{"formula": "bare TiN(100)", "case": "reaction [C4H7O]* + MoCl5 → Cl* + [C4H7O]MoCl4* at a full inhibitor layer of butanal (bound by butanal → C4H7O* + ½ H2; 5.6 per nm²), 1.78 nm² cell", "xc": "r2SCAN+rVV10", "remark": "not checked against measurements; other bonds change too", "reaction energy (from the separated reactants to the adsorbed products) [eV]": -2.57}
{"formula": "LaAlO3 with the perovskite structure", "case": "(111) film at 0% biaxial strain, space group Imma, pseudocubic axes a ≤ b ≤ c, single domain at 0 K and fixed strain", "xc": "DFT (LDA)", "remark": "not checked against measurements", "mean static permittivity": 25.5, "static permittivity normal to the film": 24.4, "static permittivity along a": 25.1, "static permittivity along b": 25.7, "static permittivity along c": 25.6}